Computed values

formula & theory & ΔE_v (film relative to the substrate) [eV] & ΔE_c (film relative to the substrate) [eV] \\
\hline
cubic carbon (100)/AlGaN2 (110) [wurtzite (10-10)] stack & r²SCAN+rVV10 with HSE06 band edges & 1.50 & 2.42 \\